First-principles data

1. Rh<sub>6</sub>InGa<sub>5</sub> [Cmmm, no. 65]: r2SCAN mean Bader effective charge Q<sub>B</sub> of Rh -0.67 e, mean Bader effective charge Q<sub>B</sub> of In 0.77 e, mean Bader effective charge Q<sub>B</sub> of Ga 0.65 e
2. Zr<sub>2</sub>CrAl<sub>3</sub> [P6<sub>3</sub>/mmc, no. 194]: r2SCAN mean Bader effective charge Q<sub>B</sub> of Zr 1.05 e, mean Bader effective charge Q<sub>B</sub> of Cr -0.68 e, mean Bader effective charge Q<sub>B</sub> of Al -0.47 e
3. UBi2NaSe6 [R3]: r²SCAN+rVV10 mean Bader effective charge Q<sub>B</sub> of Na 0.85 e, mean Bader effective charge Q<sub>B</sub> of Bi 1.21 e, mean Bader effective charge Q<sub>B</sub> of U 2.00 e, mean Bader effective charge Q<sub>B</sub> of Se -0.88 e
4. ZrNb<sub>3</sub>Ga<sub>2</sub>C<sub>2</sub> [P3m1, no. 156]: r2SCAN mean Bader effective charge Q<sub>B</sub> of Zr 1.56 e, mean Bader effective charge Q<sub>B</sub> of Nb 1.29 e, mean Bader effective charge Q<sub>B</sub> of Ga -0.78 e, mean Bader effective charge Q<sub>B</sub> of C -1.93 e
5. Sn(NH<sub>3</sub>)<sub>2</sub>F<sub>4</sub> [P2<sub>1</sub>/c, no. 14]: r²SCAN+rVV10 mean Bader effective charge Q<sub>B</sub> of Sn 2.68 e, mean Bader effective charge Q<sub>B</sub> of N -1.24 e, mean Bader effective charge Q<sub>B</sub> of H 0.48 e, mean Bader effective charge Q<sub>B</sub> of F -0.78 e
6. RbLiBa2I6 [R3]: r²SCAN+rVV10 mean Bader effective charge Q<sub>B</sub> of Rb 0.81 e, mean Bader effective charge Q<sub>B</sub> of Li 0.92 e, mean Bader effective charge Q<sub>B</sub> of Ba 1.52 e, mean Bader effective charge Q<sub>B</sub> of I -0.80 e
7. GeO<sub>2</sub> [C2/m, no. 12]: r2SCAN mean Bader effective charge Q<sub>B</sub> of Ge 2.57 e, mean Bader effective charge Q<sub>B</sub> of O -1.28 e
8. LiPbCeSe<sub>3</sub> [P2<sub>1</sub>/m, no. 11]: r²SCAN+rVV10 mean Bader effective charge Q<sub>B</sub> of Li 0.87 e, mean Bader effective charge Q<sub>B</sub> of Pb 0.96 e, mean Bader effective charge Q<sub>B</sub> of Ce 1.81 e, mean Bader effective charge Q<sub>B</sub> of Se -1.21 e
9. Y<sub>6</sub>P<sub>2</sub>Se<sub>3</sub>S [C2/m, no. 12]: r2SCAN mean Bader effective charge Q<sub>B</sub> of Y 1.76 e, mean Bader effective charge Q<sub>B</sub> of P -2.13 e, mean Bader effective charge Q<sub>B</sub> of Se -1.53 e, mean Bader effective charge Q<sub>B</sub> of S -1.71 e
10. C<sub>15</sub>H<sub>23</sub>NO<sub>5</sub> [P1, no. 1]: r²SCAN+rVV10 mean Bader effective charge Q<sub>B</sub> of C 0.39 e, mean Bader effective charge Q<sub>B</sub> of H 0.06 e, mean Bader effective charge Q<sub>B</sub> of O -1.17 e, mean Bader effective charge Q<sub>B</sub> of N -1.33 e
11. FePdTeO6 [P42nm]: r²SCAN+U mean Bader effective charge Q<sub>B</sub> of Fe 1.98 e, mean Bader effective charge Q<sub>B</sub> of Pd 1.40 e, mean Bader effective charge Q<sub>B</sub> of Te 3.39 e, mean Bader effective charge Q<sub>B</sub> of O -1.13 e
12. IrPtSi<sub>4</sub> [I4<sub>1</sub>/amd, no. 141]: r2SCAN mean Bader effective charge Q<sub>B</sub> of Ir -2.09 e, mean Bader effective charge Q<sub>B</sub> of Pt -2.01 e, mean Bader effective charge Q<sub>B</sub> of Si 1.03 e
13. Sr<sub>3</sub>Ca<sub>2</sub>Pd<sub>2</sub> [C2/m, no. 12]: r2SCAN mean Bader effective charge Q<sub>B</sub> of Sr 1.04 e, mean Bader effective charge Q<sub>B</sub> of Ca 0.92 e, mean Bader effective charge Q<sub>B</sub> of Pd -2.48 e
14. Ba<sub>2</sub>Bi<sub>3</sub> [Immm, no. 71]: r²SCAN+rVV10 mean Bader effective charge Q<sub>B</sub> of Ba 1.25 e, mean Bader effective charge Q<sub>B</sub> of Bi -0.83 e
15. Sr<sub>2</sub>UNpS<sub>6</sub> [P2<sub>1</sub>/c, no. 14]: r²SCAN+rVV10 mean Bader effective charge Q<sub>B</sub> of Sr 1.57 e, mean Bader effective charge Q<sub>B</sub> of U 2.13 e, mean Bader effective charge Q<sub>B</sub> of Np 2.04 e, mean Bader effective charge Q<sub>B</sub> of S -1.22 e
16. santarosaite (CuB2O4): r2SCAN mean Bader effective charge Q<sub>B</sub> of Cu 1.25 e, mean Bader effective charge Q<sub>B</sub> of B 2.44 e, mean Bader effective charge Q<sub>B</sub> of O -1.53 e
17. CuAsO2 [P-1]: r²SCAN+rVV10 mean Bader effective charge Q<sub>B</sub> of Cu 0.64 e, mean Bader effective charge Q<sub>B</sub> of As 1.75 e, mean Bader effective charge Q<sub>B</sub> of O -1.19 e
18. Rb<sub>2</sub>CoAgH<sub>6</sub> [P-3m1, no. 164]: r2SCAN mean Bader effective charge Q<sub>B</sub> of Rb 0.81 e, mean Bader effective charge Q<sub>B</sub> of Co 0.43 e, mean Bader effective charge Q<sub>B</sub> of Ag 0.20 e, mean Bader effective charge Q<sub>B</sub> of H -0.38 e
19. BaPd<sub>2</sub>GeSe<sub>4</sub> [I-42m, no. 121]: r²SCAN+rVV10 mean Bader effective charge Q<sub>B</sub> of Ba 1.44 e, mean Bader effective charge Q<sub>B</sub> of Pd 0.08 e, mean Bader effective charge Q<sub>B</sub> of Ge 0.93 e, mean Bader effective charge Q<sub>B</sub> of Se -0.63 e
20. SrCa<sub>2</sub>MoO<sub>6</sub> [P2<sub>1</sub>/c, no. 14]: r2SCAN mean Bader effective charge Q<sub>B</sub> of Sr 1.60 e, mean Bader effective charge Q<sub>B</sub> of Ca 1.60 e, mean Bader effective charge Q<sub>B</sub> of Mo 2.90 e, mean Bader effective charge Q<sub>B</sub> of O -1.28 e
21. Rb4SrNp3O12 [Im-3m]: r²SCAN+U mean Bader effective charge Q<sub>B</sub> of Rb 0.85 e, mean Bader effective charge Q<sub>B</sub> of Sr 1.65 e, mean Bader effective charge Q<sub>B</sub> of Np 2.83 e, mean Bader effective charge Q<sub>B</sub> of O -1.13 e
22. Na3Ba3AsP2 [P-62m]: r²SCAN+rVV10 mean Bader effective charge Q<sub>B</sub> of Na 0.77 e, mean Bader effective charge Q<sub>B</sub> of Ba 1.24 e, mean Bader effective charge Q<sub>B</sub> of As -2.06 e, mean Bader effective charge Q<sub>B</sub> of P -2.00 e
23. CaICl [Pnma]: r²SCAN+rVV10 mean Bader effective charge Q<sub>B</sub> of Ca 1.56 e, mean Bader effective charge Q<sub>B</sub> of I -0.75 e, mean Bader effective charge Q<sub>B</sub> of Cl -0.81 e
24. K2Ni3Se4 [Fddd]: r2SCAN mean Bader effective charge Q<sub>B</sub> of K 0.82 e, mean Bader effective charge Q<sub>B</sub> of Ni 0.31 e, mean Bader effective charge Q<sub>B</sub> of Se -0.64 e
25. V2S3 [P-1]: r2SCAN mean Bader effective charge Q<sub>B</sub> of V 1.51 e, mean Bader effective charge Q<sub>B</sub> of S -1.01 e
26. Ba<sub>4</sub>AlIr<sub>2</sub>O<sub>10</sub> [Cmc2<sub>1</sub>, no. 36]: r2SCAN mean Bader effective charge Q<sub>B</sub> of Ba 1.60 e, mean Bader effective charge Q<sub>B</sub> of Al 2.57 e, mean Bader effective charge Q<sub>B</sub> of Ir 1.74 e, mean Bader effective charge Q<sub>B</sub> of O -1.25 e
27. Na<sub>2</sub>In<sub>2</sub>GeSe<sub>6</sub> [Cc, no. 9]: r²SCAN+rVV10 mean Bader effective charge Q<sub>B</sub> of Na 0.86 e, mean Bader effective charge Q<sub>B</sub> of In 1.16 e, mean Bader effective charge Q<sub>B</sub> of Ge 1.04 e, mean Bader effective charge Q<sub>B</sub> of Se -0.85 e
28. Sr<sub>2</sub>PtGa<sub>4</sub>Sn<sub>2</sub> [I4/mmm, no. 139]: r2SCAN mean Bader effective charge Q<sub>B</sub> of Sr 1.31 e, mean Bader effective charge Q<sub>B</sub> of Pt -1.12 e, mean Bader effective charge Q<sub>B</sub> of Ga -0.20 e, mean Bader effective charge Q<sub>B</sub> of Sn -0.35 e
29. CsNp<sub>2</sub>Se<sub>6</sub> [C2/m, no. 12]: r²SCAN+rVV10 mean Bader effective charge Q<sub>B</sub> of Cs 0.81 e, mean Bader effective charge Q<sub>B</sub> of Np 1.83 e, mean Bader effective charge Q<sub>B</sub> of Se -0.75 e
30. Ni9Zn2Al [P4/mmm]: r2SCAN mean Bader effective charge Q<sub>B</sub> of Ni -0.30 e, mean Bader effective charge Q<sub>B</sub> of Zn 0.32 e, mean Bader effective charge Q<sub>B</sub> of Al 2.06 e
31. Mg<sub>6</sub>In<sub>12</sub>Sn [R-3m, no. 166]: r2SCAN mean Bader effective charge Q<sub>B</sub> of Mg 1.41 e, mean Bader effective charge Q<sub>B</sub> of In -0.56 e, mean Bader effective charge Q<sub>B</sub> of Sn -1.73 e
32. VPt<sub>6</sub>In [P4/mmm, no. 123]: r2SCAN mean Bader effective charge Q<sub>B</sub> of V 1.45 e, mean Bader effective charge Q<sub>B</sub> of Pt -0.43 e, mean Bader effective charge Q<sub>B</sub> of In 1.10 e